tetragonal MgScSn₆ in P4/mmm / HSE06 hybrid DFT (remark: doubtful: it includes the strain energy of another functional's geometry) / formation energy -0.11 eV/atom